Calculated properties

Formula  Symmetry  System  Theory  Remark  Result
interstitial-type H defect in an electrode/dielectric/electrode stack of Ru(0001) and amorphous Al₂O₃  -  in the electrode, 3.1 Å from interface 1, 10.5×10¹³ cm⁻²  PBEsol  one site in one model; not checked against measurements  E_f at the electrode's EF (H₂ molecule reference) 0.08 eV
gaseous Mo(C6H6)(CO)⁺  -  doublet, cation of: (benzene)(carbonyl)molybdenum  PBE0-D3(BJ)//ωB97X-D3(BJ)  -  change in electronic energy from doublet to quartet 0.47 eV
Pca2_1 HfO₂ (101) slab in vacuum (8 cation layers)  -  polar c axis, 1 O replaced by 2 Cl apiece on each surface per 36 Å² cell, faces labeled by the as-cut polarization  r2SCAN+rVV10  not checked against measurements; the film left that phase as it relaxed, and what it became depends on the search  interlayer spacing between cation layers 1 and 2 (numbered from the positively polarized surface) 1.510 angstrom; interlayer spacing between cation layers 2 and 3 (numbered from the positively polarized surface) 2.078 angstrom; interlayer spacing between cation layers 3 and 4 (numbered from the positively polarized surface) 1.569 angstrom; interlayer spacing between cation layers 4 and 5 (numbered from the positively polarized surface) 2.050 angstrom; interlayer spacing between cation layers 5 and 6 (numbered from the positively polarized surface) 1.569 angstrom; interlayer spacing between cation layers 6 and 7 (numbered from the positively polarized surface) 2.077 angstrom
wurtzite-phase AlN(0001) layer between two molybdenum (111) contacts held at the same potential  -  8 cation layers thick, bcc Mo strained to match the film, abrupt interfaces, single domain  HSE06 band edges on the r2SCAN+rVV10 line-up  this method missed its lab check; an electrode reconstructed  electron SBH at the interface on the tail side of the polarization vector 2.92 eV; electron Schottky barrier height with polarization pointing toward the interface 2.89 eV; hole Schottky barrier height with polarization pointing away from the interface 2.75 eV; hole injection barrier at the electrode to which the polarization points 2.78 eV
bare Ge(100) in the p(2×2) buckled-dimer reconstruction  -  Cl atom (bonded to Ge of the surface) of reacted BCl3 (split into BCl2 (on Ge) and Cl (on Ge)), θ = 0.78 nm⁻²  r2SCAN+rVV10  other products may be lower  adsorbate–surface Cl–Ge bond length 2.20 angstrom; height above the topmost non-hydrogen atom of the adsorbate-free surface 1.6 angstrom
the aqueous equilibrium [Zn(C2HO4)(H2O)4]⁺ ⇌ [Zn(C2O4)(H2O)4] + H⁺  -  ligand, in any protonation state: oxalate  LC-ωPBE-D3(BJ)/SMD//B3LYP-D4 with no outer waters and a literature proton hydration energy  the same calculation in ωB97M-V/SMD missed its lab check; the method's mean absolute error on like measurements is 4.1 log units  negative base-10 logarithm of the acid dissociation constant at 25 °C 0.9
wurtzite-structure AlN containing 16.7 at.% beryllium and 16.7 at.% germanium relative to total cations  -  zero stress, one Al₃₂Be₈Ge₈N₄₈ special quasirandom structure (SQS), single-domain  r2SCAN  not checked against measurements  stiffness matrix element C11 392 GPa; stiffness matrix element C12 125 GPa; stiffness matrix element C13 97 GPa; stiffness matrix element C33 386 GPa; stiffness matrix element C44 119 GPa
Cl_i in a-In-Ga-Zn-O (In:Ga:Zn = 5:1:6)  -  charge -1, as a chloride ion, with Cl bonded to Zn at 2.32 Å, Zn at 2.38 Å, In at 2.97 Å  r2SCAN  a learned potential made the glass  wavenumber of the highest harmonic normal mode of the defect in a frozen host 284 cm^-1; Bader charge of that Cl -0.68 e
third intermediate in the aqueous cleavage of the Si-N bond of Si(OSiH3)2(OH)-NHSiH3 (a cluster model of silicon oxynitride) by water  -  3 further explicit waters, in pure water, associative path; at this point: adduct  ωB97M-V/SMD//B3LYP-D4  -  WBI(Si–N_leaving) 0.37; IAO net charge q(Si) of the central atom 1.85 e; partial charge on the leaving nitrogen from intrinsic atomic orbital analysis -0.93 e
O vacancy with added 2 H near the interface of nitrided SiO2 on the polar faces of 4H-SiC  -  0.9 Å into the amorphous SiO2 from interface 1, the Si face, (0001), of 4H-SiC against nitrided SiO2  HSE06  one site in one model; not checked against measurements  passivation reaction energy referenced to H₂ molecules, with the Fermi level at midgap of 4H-SiC (negative = exothermic) -1.13 eV
Ti2Pd3  Cmcm  r2SCAN structure, axes c < b < a  LAK + Boltzmann transport with a constant relaxation time  the same calculation in r2SCAN missed its lab check on Hall coefficients for a constant mean free path; the mean Hall coefficient's sign depends on the scattering that is assumed  initial slope dρ_H/dB of the ordinary Hall resistivity for B ∥ a at 295 K (negative if electron-like) 1.59 ×10⁻¹⁰ m³/C; ordinary low-field Hall coefficient RH for B ∥ b at 295 K (negative for electrons) -2.31 ×10⁻¹⁰ m³/C; low-field ordinary Hall coeff. (295 K, B ∥ c, n-type negative) -6.41 ×10⁻¹⁰ m³/C; ordinary RH at 295 K (low-field limit, directional average, negative if electron-like) -2.38 ×10⁻¹⁰ m³/C
a-SiO₂ slab with 4.1 surface OH per nm²  -  (2,4-dimethylpentadienyl)(ethylcyclopentadienyl)ruthenium adsorbed on a full inhibitor layer of (dimethylamino)trimethylsilane (bound by SiMe3(NMe2) + H* → SiC3H9* + C2H7N; 2.8 per nm²), in-plane cell area 1.45 nm²  optB88-vdW//r2SCAN+rVV10  not checked against measurements; one patch of a glass that a learned potential made; the slab has a lower form  molecular E_ads, negative for exothermic adsorption -0.79 eV
dissociation of adsorbed CHNH₂ into adsorbed NH₂ and CH on Si-terminated hexagonal MoSi₂(101̄1)  -  -  harmonic transition-state theory on optB88-vdW//rev-vdW-DF2  the same calculation in rev-vdW-DF2 missed its lab check on barriers  log10(kf/s⁻¹) at 200 °C 7.4; log10(kf/s⁻¹) at 300 °C 8.4; log10(kf/s⁻¹) at 400 °C 9.2; common logarithm of the rate constant of the back reaction in s⁻¹ per site, at 300 °C and unit coverages -2.1
gas-phase dissociative electron attachment e⁻ + GeMe(SiH3) → Ge(SiH3) + CH3⁻  -  -  ωB97M-V//ωB97X-D3(BJ)  not checked against measurements  thermodynamic energy threshold E_thr at 0 K 2.60 eV
a free-standing (010) film of 6 cation layers cut from polar orthorhombic (Pca21) Hf0.5Zr0.5O2  -  polar axis c, Hf and Zr in alternate planes, with 1 NH3 taken up on each face per 27 Å² cell  r2SCAN+rVV10  not checked against measurements; sensitive to the arrangement of H; the k-mesh can miss a band edge  E_vac − E_VBM averaged over both surfaces 5.47 eV; χ (mean of both faces) 1.11 eV; calculated bandgap (counting any surface states) 4.36 eV
CH3CHCHC adsorbed on Si-terminated Mo3Si(110)  -  -  rev-vdW-DF2  -  minimum bond length from adsorbed-species carbon to surface silicon 1.85 angstrom; minimum bond length from adsorbed-species carbon to surface molybdenum 2.16 angstrom; maximum C-C bond length within the adsorbate 1.53 angstrom; largest C-H bond length inside the adsorbate 1.11 angstrom